{"compound": "6R-I2Pb", "method": "r2SCAN+rVV10", "B/G ratio": 2.18, "longitudinal sound velocity [km/s]": 1.95, "transverse elastic wave velocity v_t [km/s]": 1.04, "average sound speed v_avg [km/s]": 1.16, "Θ_D [K]": 99, "κ_L,min [W/(m K)]": 0.18, "measured": "I2Pb (CdI2 type, P-3m1): longitudinal speed of sound = 1.975 km/s (298 K, Hill average from single-crystal constants, Brillouin scattering), transverse speed of sound = 1.03 km/s (298 K, Hill average from single-crystal constants, Brillouin scattering), Debye temperature = 99.4 K (298 K, from elastic constants, Hill average from single-crystal constants, Brillouin scattering)"}
{"compound": "CsYP2Se7", "space_group": "C2", "method": "r2SCAN+rVV10", "average atomic basin volume of cesium from Bader analysis [Å3]": 39.9, "average atomic basin volume of yttrium from Bader analysis [Å3]": 15.6, "average atomic basin volume of phosphorus from Bader analysis [Å3]": 14.9, "average atomic basin volume of selenium from Bader analysis [Å3]": 35.4}
{"compound": "CaFeO7P2", "space_group": "P-1, no. 2", "method": "r2SCAN+U", "total magnetic moment per atom [μ_B/atom]": 0.00}
{"compound": "CLa6Mg2O", "space_group": "Fm-3m, no. 225", "method": "r2SCAN meta-GGA", "Fermi-level density of states [per eV per atom]": 0.88}
{"compound": "BaBiLi3Sb2Sr2", "space_group": "Amm2, no. 38", "method": "r2SCAN+rVV10", "E_form [eV per atom]": -1.06}
{"compound": "C12H36Br2P4Tc", "space_group": "I-42m, no. 121", "method": "r2SCAN+rVV10", "Br 4p PDOS per atom integrated over occupied states": 5.5, "centroid of the occupied Br 4p PDOS (E_VBM = 0) [eV]": -2.97}
{"compound": "Ag3Au2Y4", "space_group": "P-3m1, no. 164", "method": "r2SCAN meta-GGA", "Y 4d PDOS per atom integrated over occupied states": 2.2, "centroid of the occupied Y 4d PDOS (E_F = 0) [eV]": -2.24, "Ag 4d PDOS per atom integrated over occupied states": 9.8, "centroid of the occupied Ag 4d PDOS (E_F = 0) [eV]": -5.02, "Au 5d PDOS per atom integrated over occupied states": 9.5, "centroid of the occupied Au 5d PDOS (E_F = 0) [eV]": -5.28}
{"compound": "CuHfZr", "space_group": "P4/mmm, no. 123", "method": "r2SCAN meta-GGA", "C_abs/V of a small sphere in water (400–700 nm) [μm²/μm³]": 13, "C_abs/V of a small sphere in water (700–1350 nm) [μm²/μm³]": 4.8}